First-principles data

* Ti-Rh-Ga compound TiRhGa (F-43m): r²SCAN ρ 7.05 g/cm3, energy relative to the most stable decomposition products 256 meV/atom, cohesive energy (E$_{coh}$) 4.88 eV per atom, DOS at E$_{F}$ 1.18 per eV per atom
* SrOsCdH$_{6}$ (strontium osmium cadmium hydride) (F-43m): r²SCAN ρ 6.90 g/cm3, energy relative to the most stable decomposition products 37 meV/atom, cohesive energy (E$_{coh}$) 3.11 eV per atom
* InAgGeSe$_{4}$ (I-4): r²SCAN ρ 5.15 g/cm3, energy relative to the most stable decomposition products 10 meV/atom, cohesive energy (E$_{coh}$) 3.19 eV per atom
* Ta3NiH4 (P4/mmm): r²SCAN ρ 13.51 g/cm3, energy relative to the most stable decomposition products 93 meV/atom, cohesive energy (E$_{coh}$) 4.84 eV per atom, DOS at E$_{F}$ 0.43 per eV per atom
* ZnSe6 (C2): r2SCAN+rVV10 ρ 4.97 g/cm3, cohesive energy (E$_{coh}$) 2.71 eV per atom
* Hf5AlPb2 (I4/mcm): r2SCAN+rVV10 ρ 13.02 g/cm3, energy relative to the most stable decomposition products -31 meV/atom, cohesive energy (E$_{coh}$) 5.70 eV per atom, DOS at E$_{F}$ 0.77 per eV per atom
* defect chalcopyrite HgGa2S4 (I-4): r²SCAN ρ 4.85 g/cm3, energy relative to the most stable decomposition products -28 meV/atom, cohesive energy (E$_{coh}$) 3.24 eV per atom; vs measured: density = 5 g/cm³ (defect chalcopyrite)
* C15 ZrZn2 (Fd-3m): r²SCAN ρ 7.41 g/cm3, energy relative to the most stable decomposition products -52 meV/atom, cohesive energy (E$_{coh}$) 3.25 eV per atom, DOS at E$_{F}$ 0.44 per eV per atom; vs measured: density = 7.16 g/cm³ (cubic)
* TiMo2Sn (I4/mmm): r²SCAN ρ 8.78 g/cm3, energy relative to the most stable decomposition products 322 meV/atom, cohesive energy (E$_{coh}$) 4.67 eV per atom, DOS at E$_{F}$ 1.16 per eV per atom
* Al$_{2}$CdSiAs$_{4}$ (I-42m): r2SCAN+rVV10 ρ 4.43 g/cm3, energy relative to the most stable decomposition products 5 meV/atom, cohesive energy (E$_{coh}$) 3.63 eV per atom
* Hg$_{2}$GeSe (P-3m1): GGA-PBEsol ρ 9.62 g/cm3, DOS at E$_{F}$ 0.22 per eV per atom
* LuIrH (P4/mmm): r2SCAN+rVV10 ρ 15.50 g/cm3, energy relative to the most stable decomposition products 101 meV/atom, cohesive energy (E$_{coh}$) 5.58 eV per atom, DOS at E$_{F}$ 0.23 per eV per atom